Calculated properties

Within r²SCAN+rVV10//rev-vdW-DF2, the reaction Pt(acac)2(g) + 6 NH3(g) → Pt(s) + 6 HCN(g) + 4 CO(g) + 13 H2(g) (acac: acetylacetonate) (remark: this method missed its lab check, putting depositions too far uphill) is found to have a ΔEel for the reaction of 20.05 eV, a Gibbs free energy change at 200 °C for gaseous reactants and products each at 1 bar of 6.31 eV, a Gibbs free energy change at 300 °C for gaseous reactants and products each at 1 bar of 4.12 eV and a Gibbs free energy change at 400 °C for gaseous reactants and products each at 1 bar of 1.90 eV.
Within DFT-r2SCAN, an O atom (bonded to 2 In and 2 Zn; 2.84 Å from the defect) at an O vacancy holding two H (charge +2; as one H on metal and a hydroxyl; the missing O was bonded to 2 In, 1 Ga and 1 Zn; nearest metals In at 2.2 Å, Zn at 2.2 Å, In at 2.3 Å, Ga at 2.3 Å and In at 3.4 Å) in amorphous In-Ga-Zn oxide (In:Ga:Zn = 5:1:3) (remark: not checked against measurements; a learned potential made the glass; without the cell's charged background, about 0.2 eV higher per unit of positive charge; with the core hole its sign may differ) is found to have an initial-state O 1s binding energy relative to the average for oxygen in the defect-free film of 0.02 eV and a ΔEB(O 1s, initial state) with respect to the same site in the defect-free cell of 0.06 eV.
the reaction Ti(CH3)Cl3* + H* → Ti(CH3)Cl2* + HCl* on Si-terminated C49-TiSi2(021) (axes a < c < b) was studied in optB88-vdW//rev-vdW-DF2 (remark: this method puts whole depositions too far uphill; an adsorbed state has a lower form, perhaps behind a barrier; the surface itself rearranges), where its energy change of the surface reaction, each species adsorbed on its own equals 0.35 eV.
Within DFT-PBEsol, a 3-atom Mn cluster on α-cristobalite SiO2(101) with 4.9 F per nm² (lowest form found, unreacted with the surface) (remark: the same calculation in r2SCAN+rVV10 missed its lab check; rests on an intact structure that is metastable against reacting with the surface) is found to have an energy to remove one atom from the cluster as an isolated adatom of 2.16 eV.
Within rev-vdW-DF2, CH3CH2CHC adsorbed on Rh(100) (remark: this method missed its lab check) is found to have an E_form using CH4 gas and H2 gas as references of 2.34 eV.
Nb on Ag's site next to a vacancy of Ag in Ag (Fm-3m) (in the lowest form on its migration path) was studied in DFT-PBEsol (remark: a rival form or path lies close; this method missed its lab check), where its relaxation volume ΔV_rel equals -4.1 Å³.
Aluminum-site gold (Au_Al) in sapphire (aluminum oxide) (charge -1, spin 1/2, about C1 symmetry, nucleus: O with 3 Al at 1.77 to 1.88 Å and 1 Au at 2.15 Å, 2.15 Å from the atom with the most spin) was studied in DD-PBE0 on HSE06 geometries, where its isotropic ¹⁷O HFCC equals 7.21 MHz, its axial component of the ¹⁷O hyperfine tensor, (A∥ − A_iso)/2 equals 1.12 MHz, its ¹⁷O NQCC equals 2.05 MHz and its N↑ − N↓ in the atom's Voronoi cell equals -0.007 electrons.
Within harmonic transition-state theory on optB88-vdW//rev-vdW-DF2, the reaction Ni(tmeda)Cl2* → Ni(CH3N(CH2)CH2CH2N(CH3)CH3)Cl2* + H* on Al/Ni-terminated NiAl(110) (tmeda: tetramethylethylenediamine) (remark: the same calculation in rev-vdW-DF2 missed its lab check on barriers; the barrier may be too low, as DFT didn't follow the whole path) is found to have a log10 of the reverse reaction rate per site in s⁻¹ at unit coverages and 300 °C of -2.1.
Within r²SCAN ΔSCF on HSE06 geometries, an N atom (bonded to 1 Si at 1.78 Å and 3 Ga at 1.88 to 1.96 Å; 1.9 Å from the defect's centre; 0.9 Å into the GaN from the interface) at a Ga dangling bond (backed by three N) (charge +1; 1.0 Å into the GaN from the interface) in a stack of SiO2 layer on the (1-100) surface of GaN (remark: atoms' shifts narrowly missed their lab check; one small model of the interface) is found to have an EB(N 1s) − ⟨EB⟩(N 1s inside defect-free GaN) of 1.05 eV.
An O atom (bonded to 4 In; 3.55 Å from the defect) at an O vacancy holding two H (charge +2; as one H on metal and a hydroxyl; the missing O was bonded to 4 In; nearest metals In at 2.1 Å, In at 2.1 Å, In at 2.4 Å, In at 2.6 Å and In at 3.5 Å) in In2O3 in the amorphous phase was studied in LAK on r²SCAN geometries (remark: such values missed their lab check; a learned potential made the glass), where its C_Q (e²qQ/h) of ¹⁷O equals 1.71 MHz.
Within DFT-r2SCAN, the Ti–Ti solute pair (both atoms on Co lattice sites) in cobalt (Fm-3m) (108-site supercell) (remark: not checked against measurements; r2SCAN overstates cobalt's moment; only an order of magnitude, with no vibrational entropy) is found to have a base-10 logarithm of the mass-action constant for pair formation at 100 °C (dilute solution, concentrations per host atom) of 2.0 and a base-10 logarithm of the mass-action constant for pair formation at 400 °C (dilute solution, concentrations per host atom) of 1.5.
Within DFT-HSE06, the zinc-vacancy pair (Zn_Ga–V_As) in CuAu-I ordered InGaAs2 (P-4m2) (an ordered alloy, in its lowest form at each charge) (remark: a charge isn't stable at this strain; not checked against measurements) is found to have a change in charged-state formation energy at EF = VBM, q = +2, hydrostatic ΔV/V = -1.5% of 141 meV, a formation energy at -2% (001) biaxial strain relative to the unstrained crystal, charge state +2, Fermi level at the valence band maximum of 323 meV and a change in defect formation energy at -1% strain under uniaxial stress along [100] of the tetragonal cell for charge state +2, most favorable orientation, Fermi level at the VBM of 132 meV.